Task: estimate the PBE0-D3(BJ)//ωB97X-D3(BJ) result for the gas-phase dissociative ionization e⁻ + YBr → Y + Br⁺ + 2 e⁻ (remark: not checked against measurements; includes a large, rough spin-orbit shift; an atom's spin-orbit lowering may be too small).
Answer: thermochemical threshold at 0 K 16.20 eV

Task: estimate the ωB97M-V//ωB97X-D3(BJ) result for the gas-phase dissociation SnH2(NMe3)⁻ (in loosely held pieces) → SnH2⁻ + NMe3 (remark: not checked against measurements).
Answer: ΔE of dissociation at 0 K 0.18 eV

Task: estimate the ωB97M-V//ωB97X-D3(BJ) result for gaseous ZrCl (name: zirconium monochloride).
Answer: Zr 5s contribution to the orbital occupied by the extra electron at the optimized anion geometry 82 %, excess-electron MO fraction outside the free atoms' occupied AO shells (optimized anion) 13 % and RMS radius of the excess-electron orbital in the relaxed anion 2.7 Å

Q: What does scalar-relativistic r²SCAN give for the Zn–Sr pair (neutral atoms, isolated) (lowest electronic state found, relative to the separate atoms) (remark: not checked against measurements)?
A: The energy relative to the separated atoms at R = 2 Å is 4.237 eV, the energy relative to the separated atoms at R = 2.2 Å is 2.428 eV, the energy relative to the separated atoms at R = 2.4 Å is 1.413 eV, the energy relative to the separated atoms at R = 2.6 Å is 0.879 eV, the energy relative to the separated atoms at R = 2.8 Å is 0.458 eV and the energy relative to the separated atoms at R = 3 Å is 0.161 eV.

Task: estimate the r²SCAN+rVV10 result for Hf0.5Zr0.5O2 in the polar orthorhombic Pca2_1 structure with Gd replacing 6.25% and Sc replacing 6.25% of the cations, charge-balanced by vacancies on 3.12% of the O sites (stress-free, one quasi-random Hf14Zr14Gd2Sc2O62 cell) (remark: the polar phase is strongly distorted).
Answer: ρ 7.936 g cm⁻³ and effective polar vibrational mode frequency 275 cm^-1

Task: estimate the r²SCAN+rVV10 result for the reaction SiH2(g) + CH3* → CH2(SiH3)* (insertion in a surface bond) at a surface Si atom at a step's edge on otherwise H-covered 4H-SiC(000-1) with bilayer steps (a neighbouring Si bears H, 2.62 nm² cell).
Answer: Bader charge of the reacting C atom at the transition state -0.96 e, Bader charge of the reacting H atom at the transition state -0.40 e and Bader charge of the reacting Si atom at the transition state 1.92 e

Q: What does scalar-relativistic Hartree-Fock give for the Kr–Nb pair (neutral atoms, isolated) (lowest electronic state found, relative to the separate atoms) (remark: not checked against measurements)?
A: The energy relative to the separated atoms at R = 1.3 Å is 64.39 eV, the energy relative to the separated atoms at R = 1.4 Å is 44.82 eV, the energy relative to the separated atoms at R = 1.5 Å is 31.44 eV, the energy relative to the separated atoms at R = 1.6 Å is 22.11 eV, the energy relative to the separated atoms at R = 1.8 Å is 10.91 eV and the energy relative to the separated atoms at R = 2 Å is 5.312 eV.

Task: estimate the transition-state theory on HSE06-D3(BJ)//r²SCAN+rVV10 result for the reaction Ru(EtCp)2 → C14H17Ru* + H* (by C-H scission, and then H2O leaves to the gas, taking the surface's OH with it; Ru(EtCp)2 = bis(ethylcyclopentadienyl)ruthenium) on wurtzite CoO(0001) with 5.7 bridging OH per nm² (a model of cobalt's native oxide) (1.40 nm² cell, gas at 10 Pa) (remark: not checked against measurements; other bonds change too).
Answer: E_a,des of the gaseous product at 250 °C (Arrhenius) 1.35 eV and log10 of the first-order rate constant for desorption of the gaseous product in s⁻¹ at 250 °C 4.4

Task: estimate the optB88-vdW on rev-vdW-DF2 geometries result for an ordered monolayer of the thiol C6H6S (R-SH → RS* + H*, R = phenyl, H* on a surface anion) on TiO2(101) (anatase, clean surface) (5.17 molecules per nm², 2 per cell) (remark: not checked against measurements).
Answer: ΔE_rxn per molecule (vs uncoated surface + gas, negative if favourable) -0.84 eV

Q: What does rev-vdW-DF2 on r²SCAN+rVV10 geometries give for one CO molecule in a-Si4O5N2 (at one cell's bottleneck, in a ring of 8 Si, 3 N and 5 O atoms, centred 1.92 Å from the nearest atom of the undisturbed glass, closest contact C to O 2.34 Å) (remark: not checked against measurements; a learned potential made the glass; for the intact gas, which may also react with the glass)?
A: The bottleneck energy of the easiest permeation path through the glass, relative to the permeant in vacuum is 1.06 eV and the diffusion barrier (highest point on the lowest-barrier path through the glass, relative to the lowest-energy site) is 1.12 eV.

Task: estimate the CCSD(T)//ωB97X-D3(BJ) result for the fragmentation of gaseous BF2(OH) into BF2 and OH⁻ upon electron capture (remark: not checked against measurements).
Answer: thermochemical threshold at 0 K 4.67 eV

Q: What does RPBE//rev-vdW-DF2 give for the reaction CH2C(C)CH2O* + O* → CH2C(C)CHO* + OH* on Ru(10-15)?
A: The barrier height from the separately adsorbed reactants is 1.75 eV.

Task: estimate the RPBE//rev-vdW-DF2 result for Ni5P2 (P6_3cm, #185) (remark: not checked against measurements; has imaginary modes).
Answer: enthalpy of formation at 298 K from solid Ni and black phosphorus (harmonic approximation) -0.436 eV/atom

Q: What does rev-vdW-DF2 give for an ordered monolayer of the phosphonic acid C18H39O3P (R-PO(OH)2 → RPO3H* + ½ H2, R = octadecyl) on Ta(110) (clean surface) (4.35 molecules per nm², 1 per cell) (remark: not checked against measurements)?
A: The ΔE_rxn per molecule (vs uncoated surface + gas, negative if favourable) is -4.47 eV, the grafting energy per unit area from the vapour onto the ungrafted surface (negative = favourable) is -19.4 eV/nm² and the bare-substrate work function is 5.04 eV.

Q: What does scalar-relativistic MP2 give for the Ga–Re pair (neutral atoms, isolated) (lowest electronic state found, relative to the separate atoms) (remark: not checked against measurements)?
A: The energy relative to the separated atoms at R = 0.9 Å is 279.9 eV.

Q: What does PBEsol give for La-substituted wurtzite Zn0.67Mg0.33O (cation-site fraction 12.5%) with compensating cation vacancies (cation-site fraction 6.25%) (stress-free, one quasi-random Zn23Mg16La6O48 cell) (remark: not checked against measurements)?
A: The open-circuit LA velocity along c, v_L^D is 5.78 km/s.

Q: What does transition-state theory on PBEsol with r²SCAN+rVV10's prefactor give for an individual Co atom on the (110) surface of Nb (remark: the same calculation in r2SCAN+rVV10 missed its lab check on barriers; functionals disagree on its spin)?
A: The adatom hop rate per path along the easy diffusion direction at 25 °C is 55000 s⁻¹, the adatom hop rate per path along the easy diffusion direction at 100 °C is 1.8e+06 s⁻¹, the adatom hop rate per path along the easy diffusion direction at 250 °C is 9.4e+07 s⁻¹ and the adatom hop rate per path along the easy diffusion direction at 400 °C is 8.5e+08 s⁻¹.

Q: What does transition-state theory on ωB97M-V//r²SCAN+rVV10 give for the reaction [C4H10O3P]* + Ru(dmbd)(CO)3 → [C4H10O3P]Ru(dmbd)(CO)2* + CO (Ru(dmbd)(CO)3 = tricarbonyl(2,3-dimethylbutadiene)ruthenium) at a full inhibitor layer of butylphosphonic acid (bound by BuPO3H2 + OH* → PC4H10O3* + H2O; 3.4 per nm²), less one molecule per cell, on amorphous SiO2 with 4.1×10¹⁴ OH/cm² (1.45 nm² cell, gas at 10 Pa) (remark: not checked against measurements; a higher saddle may lie on the way; an unconfirmed saddle; one patch of a glass that a learned potential made; the reference layer relaxed to a lower form; the slab has a lower form; with estimated vibrations)?
A: The log10(r_net / s⁻¹) per site at 150 °C, competing reactions neglected is -10.6, the log10(r_net / s⁻¹) per site at 250 °C, competing reactions neglected is -8.8 and the log10(r_net / s⁻¹) per site at 350 °C, competing reactions neglected is -7.5.

Q: What does r²SCAN + T-matrix give for Ce on Al's site in α-Al2O3 (R-3c) (charge +1) (remark: not checked against measurements; the defect's scattering is probably a little low; a weak resonance can come from the cell's size)?
A: The frequency of resonant phonon scattering is 3.0 THz.

Q: What does LDA give for wurtzite AlN:Sc with 41.7% cation substitution and Sc columns running along the c axis (stress-free, Al28Sc20N48 cell) (remark: the same calculation in HSE06 missed its lab check)?
A: The computed band-gap energy (counting any defect levels) is 2.70 eV.

Task: estimate the rev-vdW-DF2 result for Al(CH3)3(ads) on Mo(111) (remark: this method missed its lab check on binding energies; some starts fell apart, so it may be short-lived).
Answer: free energy of adsorption with harmonic vibrational contributions at 200 °C and 10 Pa -1.63 eV, free energy of adsorption with harmonic vibrational contributions at 300 °C and 10 Pa -1.33 eV and free energy of adsorption with harmonic vibrational contributions at 400 °C and 10 Pa -1.02 eV

Task: estimate the harmonic transition-state theory on r²SCAN+rVV10//rev-vdW-DF2 result for the reaction Ti(N(CH3)2)2Cl2* + SiH3* → Ti(N(CH3)2)2Cl* + SiH3Cl* on Si-terminated C54-TiSi2(111) (remark: the same calculation in rev-vdW-DF2 missed its lab check on barriers).
Answer: base-10 logarithm of the per-site forward rate constant in s⁻¹ at 200 °C and unit coverages -0.5, base-10 logarithm of the per-site forward rate constant in s⁻¹ at 300 °C and unit coverages 1.8 and base-10 logarithm of the per-site forward rate constant in s⁻¹ at 400 °C and unit coverages 3.4

Q: What does rev-vdW-DF2 give for cyclo[CH2CH2CH2CHCH]* → cyclo[CH2CH2CHCHCH]* + H* on Ni-terminated δ-Ni2Si(100) (axes b < a < c) (remark: this method missed its lab check)?
A: The E_TS − E_IS, with the adsorbed reactant as initial state is 0.88 eV and the transition-state energy referenced to the vapour-phase reactant is -0.69 eV.

Task: estimate the transition-state theory on r²SCAN+rVV10 result for the reaction Si-F + HF → Si-F + HF of one molecule with one Si-F bond in fluorosilicate glass (SiOF) with 7 atomic percent fluorine (model composition Si36F8O68) (at one 1.58 Å bond picked for a low transition state, with the attacked Si bonded to F at 1.58, O at 1.60, O at 1.61 and O at 1.61 Å, and the leaving F to Si at 1.58 Å, the 2nd of 2 such) (remark: not checked against measurements; the glass is a bond-switching model; may be several orders of magnitude too high; no tunnelling or back reaction).
Answer: log₁₀ k (k in s⁻¹, from the reactant complex, 25 °C) -12.5 and log10 per-bond rate (s⁻¹, equilibrated with 1 bar of gas, 25 °C) -12.5

Task: estimate the PBE0-D3(BJ)//ωB97X-D3(BJ) result for TiHF2⁺ formation from gas-phase TiH2F2 (e⁻ + TiH2F2 → TiHF2⁺ + H + 2e⁻) (remark: not checked against measurements).
Answer: thermochemical threshold at 0 K 11.26 eV

Task: estimate the rev-vdW-DF2 result for diffusion of the Si vacancy along the coincidence interface of B20 CoSi(001) with two sheets of graphene (matched at 4:15 surface cells, rotated by 15°, graphene strained by 0.8% and -3%) (remark: the same calculation in r2SCAN missed its lab check; an idealized interface; the defect probably lies lower away from the interface; not relaxed in its magnetic state; the interface was relaxed in a higher electronic state).
Answer: barrier height for diffusive migration along [100] 0.93 eV, barrier height for diffusive migration along [010] 1.14 eV, minimum migration barrier over directions, relative to the bulk value 0.05 eV and migration barrier in the easiest direction minus the bulk's, plus the segregation energy -0.25 eV

Q: What does rev-vdW-DF2 give for the band of the bend of SiH bonded to three Si (4 modes per cell) at the reacting site before the step PH3(g) → PH2* + H* (at two bonded surface atoms (bare Si and bare Si)) on otherwise H-covered Si(110) (1.3 nm² cell) (remark: not checked against measurements)?
A: The infrared intensity I_⊥ (per cell, field perpendicular to the surface plane) is 2.2 km/mol.

Task: estimate the scalar-relativistic r²SCAN result for the Sr–Sn pair (neutral atoms, isolated) (lowest electronic state found, spin-unrestricted).
Answer: ⟨S**2⟩ at r = 0.7 Å 6.01, ⟨S**2⟩ at r = 0.8 Å 0.00, ⟨S**2⟩ at r = 0.9 Å 0.00, ⟨S**2⟩ at r = 1 Å 0.00, ⟨S**2⟩ at r = 1.1 Å 0.00 and ⟨S**2⟩ at r = 1.2 Å 0.00

Task: estimate the rev-vdW-DF2//r²SCAN+rVV10 result for tricarbonyl(trimethylenemethane)ruthenium adsorbed on disordered RuO2 layer on Ru(0001), with 3.8 OH per nm² (a model of ruthenium's native oxide) (1.57 nm² cell) (remark: not checked against measurements; includes a change of the surface's moments; its electronic state is in doubt; one patch of a glass that a learned potential made; the adsorbed molecule has a nearly broken bond).
Answer: molecular ΔE_ads (negative for binding) -0.59 eV

Task: estimate the r²SCAN + Boltzmann transport with a constant relaxation time result for La6Pd13Zn4 (Im-3m) (r2SCAN structure) (remark: this method missed its lab check on Hall coefficients for a constant mean free path).
Answer: ordinary low-field Hall coefficient R_H at 295 K (negative for electrons) 6.43 ×10⁻¹⁰ m³/C

Q: What does detailed balance with unit sticking on rev-vdW-DF2 give for PH3 adspecies on the Si termination of CoSi2(111) (remark: this method missed its lab check on binding energies)?
A: The log10 k_des (s⁻¹) at 200 °C is 4.3, the log10 k_des (s⁻¹) at 300 °C is 6.4 and the log10 k_des (s⁻¹) at 400 °C is 7.8.

Task: estimate the DD-PBE0 result for interstitial O in amorphous InGaZnO4 (at a site where it rests at charge 0 as a peroxide ion, with O bonded to Ga at 1.91 Å, In at 2.13 Å, and O bonded to In at 2.19 Å, In at 2.33 Å, Fermi level at the conduction band minimum, against ½O2) (remark: a learned potential made the glass; not checked against measurements, and a related check on crystals missed; one site in one model).
Answer: energy of formation for charge state 0 0.91 eV